Rb2KInF6 (P2_1/c); r2SCAN shifted to the HSE06 gap; photon energy hν at the 1 per micron onset of direct absorption: 8.04 eV; computed offset of the absorption onset above the band gap: 0.38 eV; photon energy hν at the 10 per micron onset of direct absorption: 8.44 eV; direct optical absorption coefficient α at λ = 589 nm: 0.00 per μm; ideal solar cell efficiency η (thickness L = 0.5 μm, direct absorption): 0.0 %